Task: estimate the MACE-MPA-0+D3(BJ) (machine-learned potential) result for a (100) slab of Hg₂ZnO₃ in Cmc2₁ (10.5 Å thin film).
Answer: γ_surf 0.6 J m⁻²

Task: estimate the DFT-HSE06 result for a (100) slab of SrPdNiGa₅ in Imm2 (10.0 Å thin film) (remark: doubtful: it includes the strain energy of another functional's geometry).
Answer: γ_surf 1.0 J m⁻²